DFT results

NiPd4GaGe2 [I4/mcm], no spin / DFT-r2SCAN / density: 10.12 g/cm³ / cohesive energy: 4.38 eV/atom / states at Fermi level: 0.321 per eV per atom
rock-salt AgBr [Fm-3m] / a fit to the RPA's screening (on r2SCAN's bands) / inverse range of the screening: 1.30 Å⁻¹
orthorhombic TaZrInN4 [No. 46] / DFT-r2SCAN / electronic permittivity: 8.49 / lowest optical vibration at Γ: 38 cm⁻¹ / highest vibration at Γ, with the longitudinal shift: 784 cm⁻¹ / mean frequency of the polar vibrations: 201 cm⁻¹
Ba4(O2)Br6 [P63mc] / an optimally tuned hybrid (PBE-based) / tuned share of exact exchange at short range: 31.8 % / spread of the Wannier function that it's tuned on: 1.88 Å²
Na2BrO(ClO2) [Pm] / DFT-r2SCAN / net moment: 0.0 μB/atom
Pt2Ga7Si [P-4m2] / DFT-r2SCAN / volume: 18 Å³/atom
orthorhombic ThCsTe4 [No. 63] / r2SCAN+rVV10 / net moment: 0.0 μB/atom
LaPdSi3 [I4mm] / phonons alone in r2SCAN, at 300 K / mean free path of electrons at 300 K in r2SCAN: 9.2 nm
orthorhombic AuCs4Sb [No. 63] / DFT-r2SCAN / volume: 47 Å³/atom
trigonal Ti2MgCN2 [No. 164] / PBEsol, quasi-harmonic to first order / mean linear thermal expansion at 300 K by PBEsol: 8.5 10⁻⁶/K / mean linear thermal expansion from 300 to 1000 K by PBEsol: 10.3 10⁻⁶/K / mean Grüneisen parameter at 300 K by PBEsol: 1.85 / thermal pressure coefficient at 300 K by PBEsol: 5.62 MPa/K
Pb2TeI2 [P-3m1] / vdW-DF3-opt2 / density: 6.76 g/cm³ / energy above competing phases: 10 meV/atom
monoclinic CuCa2LiSb4 [No. 6] / r2SCAN+rVV10 / width of the clear window above the lowest plasmon: 0.00 eV / width of the hyperbolic range of photon energy: 0.00 eV / chroma C*: 22 / lightness L*: 76 / redness a*: -4 / yellowness b*: 21